Calculated properties

compound & space group & theory & remark & result & measured \\
\hline
trigonal MgTa2O6 (magnesium tantalum oxide) & No. 150 & r2SCAN & signs depend on the cell's orientation & piezoelectric stress constant (e11) 0.01 C/m²; piezoelectric stress constant (e14) 0.71 C/m² & - \\
trigonal Pb2BO3Br & No. 150 & r2SCAN & signs depend on the cell's orientation & piezoelectric stress constant (e11) 0.04 C/m²; piezoelectric stress constant (e14) -0.10 C/m² & - \\
orthorhombic CaB2C6 & No. 42 & r2SCAN & signs depend on the cell's orientation & piezoelectric stress constant (e15) -0.71 C/m²; piezoelectric stress constant (e24) -0.01 C/m²; piezoelectric stress constant (e31) -0.71 C/m²; piezoelectric stress constant (e32) 0.16 C/m²; piezoelectric stress constant (e33) 1.03 C/m² & - \\
monoclinic MnNa2GeO4 & No. 7 & r2SCAN+U and HSE06 & signs depend on the cell's orientation & piezoelectric stress constant (e11) -0.90 C/m²; piezoelectric stress constant (e12) 0.37 C/m²; piezoelectric stress constant (e13) 0.45 C/m²; piezoelectric stress constant (e15) 0.01 C/m²; piezoelectric stress constant (e24) 0.01 C/m²; piezoelectric stress constant (e26) 0.30 C/m² & - \\
Zr2Pd2InBi & I-42d & r2SCAN & signs depend on the cell's orientation & piezoelectric stress constant (e14) 0.02 C/m²; piezoelectric stress constant (e36) 0.04 C/m² & - \\
HgBeTe2 & Cm & r2SCAN+rVV10 and r2SCAN & signs depend on the cell's orientation & piezoelectric stress constant (e11) 0.10 C/m²; piezoelectric stress constant (e12) -0.04 C/m²; piezoelectric stress constant (e13) -0.03 C/m²; piezoelectric stress constant (e15) 0.06 C/m²; piezoelectric stress constant (e24) 0.07 C/m²; piezoelectric stress constant (e26) 0.00 C/m² & - \\
Sr2VO3(PO4) & Cm & r2SCAN & signs depend on the cell's orientation & piezoelectric stress constant (e11) 0.07 C/m²; piezoelectric stress constant (e12) 0.07 C/m²; piezoelectric stress constant (e13) 0.09 C/m²; piezoelectric stress constant (e15) -0.01 C/m²; piezoelectric stress constant (e24) -0.03 C/m²; piezoelectric stress constant (e26) -0.07 C/m² & - \\
orthorhombic Ti2VO4 (titanium vanadium oxide) & No. 43 & r2SCAN+U and HSE06 & signs depend on the cell's orientation & piezoelectric stress constant (e15) 0.10 C/m²; piezoelectric stress constant (e24) 0.05 C/m²; piezoelectric stress constant (e31) 0.24 C/m²; piezoelectric stress constant (e32) 0.17 C/m²; piezoelectric stress constant (e33) 0.48 C/m² & - \\
monoclinic ordered BaTe0.5Se2.5 & No. 8 & r2SCAN+rVV10 and r2SCAN & signs depend on the cell's orientation & piezoelectric stress constant (e31) 0.11 C/m²; piezoelectric stress constant (e32) 0.04 C/m²; piezoelectric stress constant (e33) -0.03 C/m²; piezoelectric stress constant (e35) -0.03 C/m² & - \\
monoclinic Mg2Ge2As3P & No. 5 & r2SCAN & signs depend on the cell's orientation & piezoelectric stress constant (e14) 0.06 C/m²; piezoelectric stress constant (e16) -0.09 C/m²; piezoelectric stress constant (e21) -0.04 C/m²; piezoelectric stress constant (e22) -0.01 C/m²; piezoelectric stress constant (e23) 0.10 C/m²; piezoelectric stress constant (e25) 0.02 C/m² & - \\
Zr2FePdBi2 & I-42d & r2SCAN & signs depend on the cell's orientation & piezoelectric stress constant (e14) 0.86 C/m²; piezoelectric stress constant (e36) 1.56 C/m² & - \\
monoclinic In2Na2SiS6 & No. 9 & r2SCAN & signs depend on the cell's orientation & piezoelectric stress constant (e31) -0.09 C/m²; piezoelectric stress constant (e32) 0.07 C/m²; piezoelectric stress constant (e33) -0.20 C/m²; piezoelectric stress constant (e35) -0.11 C/m² & - \\
tetragonal MgHg2CdS4 (magnesium mercury cadmium sulfide) & No. 121 & r2SCAN+rVV10 and r2SCAN & signs depend on the cell's orientation & piezoelectric stress constant (e14) 0.60 C/m²; piezoelectric stress constant (e36) 0.45 C/m² & - \\
orthorhombic Ge2O7S & No. 31 & r2SCAN+rVV10 and r2SCAN & signs depend on the cell's orientation & piezoelectric stress constant (e15) 0.27 C/m²; piezoelectric stress constant (e24) 0.09 C/m²; piezoelectric stress constant (e31) -0.06 C/m²; piezoelectric stress constant (e32) -0.01 C/m²; piezoelectric stress constant (e33) 0.40 C/m² & - \\
Sr3WN4 & Pmn21 & r2SCAN & signs depend on the cell's orientation & piezoelectric stress constant (e15) 0.27 C/m²; piezoelectric stress constant (e24) 0.24 C/m²; piezoelectric stress constant (e31) 0.51 C/m²; piezoelectric stress constant (e32) 0.54 C/m²; piezoelectric stress constant (e33) -1.26 C/m² & - \\
wurtzite ZnO & - & r2SCAN & signs depend on the cell's orientation & piezoelectric stress constant (e15) -0.50 C/m²; piezoelectric stress constant (e31) -0.65 C/m²; piezoelectric stress constant (e33) 1.29 C/m² & piezoelectric coefficient e15 = -0.48 C/m² (bulk), piezoelectric coefficient e31 = -0.61 C/m² (hexagonal), piezoelectric coefficient e33 = 1.32 C/m² (wurtzite) \\
Ca2AlVO5 & Cm & r2SCAN+U and HSE06 & signs depend on the cell's orientation & piezoelectric stress constant (e31) 0.02 C/m²; piezoelectric stress constant (e32) 0.53 C/m²; piezoelectric stress constant (e33) 0.04 C/m²; piezoelectric stress constant (e35) 0.30 C/m² & - \\
tetragonal ScHfWO6 (scandium hafnium tungsten oxide) & No. 102 & r2SCAN+U and HSE06 & signs depend on the cell's orientation & piezoelectric stress constant (e15) -0.15 C/m²; piezoelectric stress constant (e31) -0.32 C/m²; piezoelectric stress constant (e33) -0.17 C/m² & - \\
triclinic TiAg2BaSe3S & No. 1 & r2SCAN+rVV10 and r2SCAN & signs depend on the cell's orientation & piezoelectric stress constant (e31) 0.19 C/m²; piezoelectric stress constant (e32) 0.16 C/m²; piezoelectric stress constant (e33) 0.02 C/m²; piezoelectric stress constant (e34) -0.02 C/m²; piezoelectric stress constant (e35) 0.10 C/m²; piezoelectric stress constant (e36) 0.21 C/m² & - \\
monoclinic Sc2Ba3Ge4O14 & No. 5 & r2SCAN & signs depend on the cell's orientation & piezoelectric stress constant (e14) 0.14 C/m²; piezoelectric stress constant (e16) -0.31 C/m²; piezoelectric stress constant (e21) -0.43 C/m²; piezoelectric stress constant (e22) 0.45 C/m²; piezoelectric stress constant (e23) -0.22 C/m²; piezoelectric stress constant (e25) 0.06 C/m² & - \\
orthorhombic GaFeO3 & - & r2SCAN+U and HSE06 & signs depend on the cell's orientation & piezoelectric stress constant (e15) -0.39 C/m²; piezoelectric stress constant (e24) -0.09 C/m²; piezoelectric stress constant (e31) -0.01 C/m²; piezoelectric stress constant (e32) 0.40 C/m²; piezoelectric stress constant (e33) -0.63 C/m² & - \\
Sr4OCl6 & P63mc & r2SCAN+rVV10 and r2SCAN & signs depend on the cell's orientation & piezoelectric stress constant (e15) 0.08 C/m²; piezoelectric stress constant (e31) 0.07 C/m²; piezoelectric stress constant (e33) -0.21 C/m² & - \\
monoclinic Ga3AsTeSe2 & No. 8 & r2SCAN+rVV10 and r2SCAN & signs depend on the cell's orientation & piezoelectric stress constant (e31) 0.04 C/m²; piezoelectric stress constant (e32) 0.20 C/m²; piezoelectric stress constant (e33) 0.15 C/m²; piezoelectric stress constant (e35) -0.05 C/m² & - \\
metanatrolite (Al2Na2Si3O10) & No. 5 & r2SCAN & signs depend on the cell's orientation & piezoelectric stress constant (e14) 0.13 C/m²; piezoelectric stress constant (e16) -0.20 C/m²; piezoelectric stress constant (e21) -0.24 C/m²; piezoelectric stress constant (e22) 0.00 C/m²; piezoelectric stress constant (e23) 0.12 C/m²; piezoelectric stress constant (e25) -0.10 C/m² & - \\
rhombohedral CaSc2ZrO6 (calcium scandium zirconium oxide) & No. 146 & r2SCAN & signs depend on the cell's orientation & piezoelectric stress constant (e11) -0.24 C/m²; piezoelectric stress constant (e14) 0.05 C/m²; piezoelectric stress constant (e15) 0.18 C/m²; piezoelectric stress constant (e22) 0.04 C/m²; piezoelectric stress constant (e31) 0.14 C/m²; piezoelectric stress constant (e33) 0.86 C/m² & - \\
rhombohedral SnTa3P6O24 & No. 146 & PBEsol+U & signs depend on the cell's orientation & piezoelectric stress constant (e11) 0.04 C/m²; piezoelectric stress constant (e14) 0.07 C/m²; piezoelectric stress constant (e15) -0.63 C/m²; piezoelectric stress constant (e22) -0.08 C/m²; piezoelectric stress constant (e31) 0.09 C/m²; piezoelectric stress constant (e33) 0.03 C/m² & - \\
half-Heusler ScNiBi & F-43m & r2SCAN & signs depend on the cell's orientation & piezoelectric stress constant (e14) -0.12 C/m² & - \\
monoclinic NbCrCaSrO6 & No. 7 & r2SCAN+U and HSE06 & signs depend on the cell's orientation & piezoelectric stress constant (e11) -0.42 C/m²; piezoelectric stress constant (e12) -0.03 C/m²; piezoelectric stress constant (e13) 0.29 C/m²; piezoelectric stress constant (e15) -0.02 C/m²; piezoelectric stress constant (e24) -0.14 C/m²; piezoelectric stress constant (e26) -0.10 C/m² & - \\
rhombohedral Sc2CrVO6 (scandium chromium vanadium oxide) & No. 146 & PBEsol+U & signs depend on the cell's orientation & piezoelectric stress constant (e11) -0.15 C/m²; piezoelectric stress constant (e14) -0.25 C/m²; piezoelectric stress constant (e15) -0.95 C/m²; piezoelectric stress constant (e22) -0.52 C/m²; piezoelectric stress constant (e31) 0.05 C/m²; piezoelectric stress constant (e33) 1.05 C/m² & - \\
CsNdP4O12 & P21 & r2SCAN & signs depend on the cell's orientation & piezoelectric stress constant (e14) 0.05 C/m²; piezoelectric stress constant (e16) 0.08 C/m²; piezoelectric stress constant (e21) 0.07 C/m²; piezoelectric stress constant (e22) 0.03 C/m²; piezoelectric stress constant (e23) -0.02 C/m²; piezoelectric stress constant (e25) -0.01 C/m² & - \\
irarsite (IrAsS) & No. 198 & r2SCAN & signs depend on the cell's orientation & piezoelectric stress constant (e14) -0.08 C/m² & - \\
orthorhombic ordered Ba1.5Sr0.5Si & No. 26 & r2SCAN & signs depend on the cell's orientation & piezoelectric stress constant (e15) 0.03 C/m²; piezoelectric stress constant (e24) -0.14 C/m²; piezoelectric stress constant (e31) 0.02 C/m²; piezoelectric stress constant (e32) -0.22 C/m²; piezoelectric stress constant (e33) 0.01 C/m² & - \\